formula, symmetry, system, method, result
Zr2As, I4/mmm, +2% uniaxial strain along [001], HSE06, D(E) averaged from about 0.2 eV below to about 0.2 eV above EF 0.460 states/eV per atom; strain energy Es 5.081 meV per atom; uniaxial stress σ (positive in tension) 4.370 GPa
BaAsSi, P-6m2, -, SCAN, D(E) averaged from about 0.2 eV below to about 0.2 eV above EF 0.411 states/eV per atom; average Fermi velocity 7.072 10⁵ m/s